When the reaction [C6H6N]* + ZrCl4 → Cl* + [C6H6N]ZrCl3 at a full inhibitor layer of aniline (bound by aniline + OH* → C6H6N* + H2O; 4.2 per nm²), less one molecule per cell, on a-HfO<sub>2</sub> slab with 6.7 surface OH per nm² (lateral cell area 1.19 nm², under 10 Pa of gas) is calculated with transition-state theory on HSE06-D3(BJ)//r2SCAN+rVV10 (remark: not checked against measurements; from a constrained structure, not a true saddle; in the adsorbed product the ligand only bridges to the surface; one patch of a glass that a learned potential made; the constraint may raise the top; the products lie above the transition state; with estimated vibrations), the lg(r<sub>net</sub> / s⁻¹) per site, competing pathways excluded, T = 150 °C is -6.5, the lg(r<sub>net</sub> / s⁻¹) per site, competing pathways excluded, T = 250 °C is -2.7 and the lg(r<sub>net</sub> / s⁻¹) per site, competing pathways excluded, T = 350 °C is -0.1. When the reaction O-H* + Cu(dmap)2 → O-Cu(dmap)* + Hdmap (Cu(dmap)2 = bis(1-dimethylamino-2-propoxo)copper) on methylated amorphous SiO<sub>2</sub> with 2.8 Si-CH<sub>3</sub>/nm² and 1.4 OH/nm² (model of SiOCH) (lateral cell area 1.45 nm², under 10 Pa of gas) is calculated with transition-state theory on ωB97M-V//r2SCAN+rVV10 (remark: r2SCAN+rVV10 missed its lab check on sticking probabilities; one patch of a glass that a learned potential made; the slab may have a lower form), the lg(r<sub>net</sub> / s⁻¹) per site, competing pathways excluded, T = 150 °C is 3.6, the lg(r<sub>net</sub> / s⁻¹) per site, competing pathways excluded, T = 250 °C is 4.1, the lg(r<sub>net</sub> / s⁻¹) per site, competing pathways excluded, T = 350 °C is 4.0 and the lg(r<sub>net</sub> / s⁻¹) per site, competing pathways excluded, T = 450 °C is 3.9. We ran transition-state theory on rev-vdW-DF2//r2SCAN+rVV10 on the reaction [C6H6N]* + LaCp3 → C5H5* + [C6H6N]La(C5H5)2 (LaCp3 = tris(cyclopentadienyl)lanthanum) at a full inhibitor layer of aniline (bound by aniline → C6H6N* + ½ H2; 4.5 per nm²) on bare (100) face of TiN (lateral cell area 1.78 nm², under 10 Pa of gas) (remark: not checked against measurements; an inhibitor lifts off the surface, over an unknown barrier; from a constrained structure, not a true saddle; its electronic state is in doubt; the final products' energy is unknown; with estimated vibrations) and found that its lg(r<sub>net</sub> / s⁻¹) per site, competing pathways excluded, T = 150 °C is -29.7, its lg(r<sub>net</sub> / s⁻¹) per site, competing pathways excluded, T = 250 °C is -24.3 and its lg(r<sub>net</sub> / s⁻¹) per site, competing pathways excluded, T = 350 °C is -20.5. When the reaction [C4H9S]* + MoO2(acac)2 → acac* + [C4H9S]MoO2(acac) (MoO2(acac)2 = bis(acetylacetonato)dioxomolybdenum) at a full inhibitor layer of butanethiol (bound by BuSH → C4H9S* + ½ H2; 6.1 per nm²), less one molecule per cell, on clean W(110) (lateral cell area 1.48 nm², under 10 Pa of gas) is calculated with transition-state theory on rev-vdW-DF2//r2SCAN+rVV10 (remark: not checked against measurements; from a constrained structure, not a true saddle; its electronic state is in doubt; the final products' energy is unknown; the reference layer relaxed to a lower form; with estimated vibrations), the lg(r<sub>net</sub> / s⁻¹) per site, competing pathways excluded, T = 150 °C is -44.4, the lg(r<sub>net</sub> / s⁻¹) per site, competing pathways excluded, T = 250 °C is -37.1 and the lg(r<sub>net</sub> / s⁻¹) per site, competing pathways excluded, T = 350 °C is -32.1. We ran transition-state theory on rev-vdW-DF2//r2SCAN+rVV10 on the reaction [C2H3O2]* + HfCp2Me2 → Me* + [C2H3O2]Hf(C5H5)2Me* (HfCp2Me2 = bis(cyclopentadienyl)dimethylhafnium) at a full inhibitor layer of acetic acid (bound by AcOH → C2H3O2* + ½ H2; 7.6 per nm²) on clean Ru(0001) (lateral cell area 1.57 nm², under 10 Pa of gas) (remark: not checked against measurements; from a constrained structure, not a true saddle; the final products' energy is unknown; with estimated vibrations) and found that its lg(r<sub>net</sub> / s⁻¹) per site, competing pathways excluded, T = 150 °C is -55.6, its lg(r<sub>net</sub> / s⁻¹) per site, competing pathways excluded, T = 250 °C is -45.6 and its lg(r<sub>net</sub> / s⁻¹) per site, competing pathways excluded, T = 350 °C is -38.8. We ran transition-state theory on optB88-vdW//r2SCAN+rVV10 on the reaction [C2H4S2]H* + HfCl4 → [C2H4S2]HfCl3* + HCl at a full inhibitor layer of 1,2-ethanedithiol (bound by ethanedithiol → C2H5S2* + ½ H2; 6.1 per nm²) on clean Cu(111) (lateral cell area 1.48 nm², under 10 Pa of gas) (remark: not checked against measurements; an unconfirmed saddle; the separated products may be too high; with estimated vibrations) and found that its lg(r<sub>net</sub> / s⁻¹) per site, competing pathways excluded, T = 150 °C is -0.9, its lg(r<sub>net</sub> / s⁻¹) per site, competing pathways excluded, T = 250 °C is -0.7 and its lg(r<sub>net</sub> / s⁻¹) per site, competing pathways excluded, T = 350 °C is -0.6. We ran transition-state theory on rev-vdW-DF2//r2SCAN+rVV10 on the reaction Mo(CO)6 → Mo(CO)5* + CO* at a full inhibitor layer of octylphosphonic acid (bound by OctPO3H2 → PC8H18O3* + ½ H2; 5.9 per nm²) on clean Mo(110) (lateral cell area 1.54 nm², under 10 Pa of gas) (remark: not checked against measurements; from a constrained structure, not a true saddle; the final products' energy is unknown; the inhibitors move aside, over an unknown barrier; with estimated vibrations) and found that its lg(r<sub>net</sub> / s⁻¹) per site, competing pathways excluded, T = 150 °C is -167.4, its lg(r<sub>net</sub> / s⁻¹) per site, competing pathways excluded, T = 250 °C is -136.1 and its lg(r<sub>net</sub> / s⁻¹) per site, competing pathways excluded, T = 350 °C is -114.8. We ran transition-state theory on ωB97M-V//r2SCAN+rVV10 on the reaction Ru(cymene)(chd·H)* + H2 → RuH(cymene)(chd·H)* + H* (with that H on an atom that held the fragment) on amorphous Si3N4 with 4.3 NH2 and 4.3 NH per nm², carrying the product of N-H* + Ru(cymene)(chd) → N-Ru(cymene)(chd·H)* (lateral cell area 1.16 nm², under 10 Pa of gas) (remark: not checked against measurements; a lower path may exist; its edge-sharing tetrahedra may be unusually reactive; one patch of a glass that a learned potential made; the product can fall back, so it assumes a further step that takes 1 s; the reference surface relaxed to a lower form; the slab has a lower form; the surface rearranged as it relaxed; with estimated vibrations) and found that its lg(r<sub>net</sub> / s⁻¹) per site, competing pathways excluded, T = 150 °C is -11.6, its lg(r<sub>net</sub> / s⁻¹) per site, competing pathways excluded, T = 250 °C is -11.5, its lg(r<sub>net</sub> / s⁻¹) per site, competing pathways excluded, T = 350 °C is -11.5 and its lg(r<sub>net</sub> / s⁻¹) per site, competing pathways excluded, T = 450 °C is -11.5. When the reaction Hf(NMe2)4 → C8H23HfN4* + H* (by C-H scission; Hf(NMe2)4 = tetrakis(dimethylamido)hafnium) at a full inhibitor layer of (dimethylamino)trimethylsilane (bound by SiMe3(NMe2) → SiC5H14N* + ½ H2; 1.9 per nm²), less one molecule per cell, on bare Ir(111) (1.59 nm² cell, gas at 10 Pa) is calculated with transition-state theory on optB88-vdW//r2SCAN+rVV10 (remark: not checked against measurements; assumes that the H is carried off; with estimated vibrations), the lg(r<sub>net</sub> / s⁻¹) per site, competing pathways excluded, T = 150 °C is 2.2, the lg(r<sub>net</sub> / s⁻¹) per site, competing pathways excluded, T = 250 °C is 3.9 and the lg(r<sub>net</sub> / s⁻¹) per site, competing pathways excluded, T = 350 °C is 4.0.